Calculated properties

## NdCr2SiC (Cmcm, #63)
PBE results
a-axis length: 3.817 angstrom
b-axis length: 10.57 angstrom
c-axis lattice parameter: 7.314 angstrom

## Al4Sb3As (P-43m, #215)
PBEsol results
a-axis length: 6.036 angstrom
crystallographic density D_x: 4.138 g cm⁻³
nearest-neighbor distance averaged over all atoms: 2.563 angstrom

## Mg3Cd4SeTe6 (Cm, #8), (001) biaxial strain, ε = -1%
PBEsol results
a-axis length: 14.84 angstrom
b-axis length: 4.485 angstrom
c-axis lattice parameter: 13.71 angstrom
crystallographic density D_x: 5.007 g cm⁻³
nearest-neighbor distance averaged over all atoms: 2.728 angstrom
shortest Cd nearest-neighbour distance: 2.637 angstrom

## GeBi2I2 (R-3m), +2.4% biaxial strain in the (0001) plane
PBE+D3(BJ) results
a-axis length: 4.405 angstrom
c-axis lattice parameter: 30.77 angstrom
crystallographic density D_x: 7.171 g cm⁻³
nearest-neighbor distance averaged over all atoms: 3.083 angstrom
shortest I nearest-neighbour distance: 3.276 angstrom
first-shell I bond distance (max.): 3.276 angstrom

## AgAuB2C2 (P-3m1)
rev-vdW-DF2 results
a-axis length: 2.756 angstrom
c-axis lattice parameter: 10.14 angstrom
crystallographic density D_x: 8.726 g cm⁻³
nearest-neighbor distance averaged over all atoms: 1.969 angstrom
shortest Au nearest-neighbour distance: 2.756 angstrom
first-shell Au bond distance (max.): 2.756 angstrom

## NaCuS (P4/nmm), +2% biaxial strain in the (001) plane
PBEsol results
a-axis length: 3.940 angstrom
c-axis lattice parameter: 6.479 angstrom
crystallographic density D_x: 3.917 g cm⁻³
nearest-neighbor distance averaged over all atoms: 2.562 angstrom
shortest S nearest-neighbour distance: 2.415 angstrom
first-shell S bond distance (max.): 2.415 angstrom

## Mg2Zn3S4Se (R3m, #160), [11-20] axis strained uniaxially by +3%
PBE results
a-axis length: 3.949 angstrom
c-axis lattice parameter: 48.40 angstrom
crystallographic density D_x: 3.375 g cm⁻³
nearest-neighbor distance averaged over all atoms: 2.401 angstrom
shortest S nearest-neighbour distance: 2.358 angstrom
first-shell S bond distance (max.): 2.471 angstrom

## Li2Ag3In3 (Cm, #8), (001) biaxial strain, ε = +3%
PBE results
remark: doubtful
a-axis length: 9.106 angstrom
b-axis length: 4.627 angstrom
c-axis lattice parameter: 8.911 angstrom
first-shell In bond distance (max.): 3.321 angstrom